We ran LDA on Mg6S4TeSe (space group P1, triclinic) (remark: doubtful: it includes the strain energy of another functional's geometry) and found that its energy of mixing from Mg3S2Se and Mg3S2Te in the Cm structure is -0.192 meV/atom.